First-principles data

Q: What does r2SCAN+rVV10 with HSE06 band edges give for NaCl-type InTe(100) on orthorhombic CuSbS2(001) (remark: this method failed a lab check: a barrier's change between two metals on one substrate)?
A: The Φ_Bn is 0.53 eV and the Φ_Bp is 1.11 eV.